{"compound": "HfTi2SiO8", "space_group": "Cmm2", "system": "(100) facet, 9.6 Å thick film", "method": "HISS+SOC", "electron affinity [eV]": 5.6}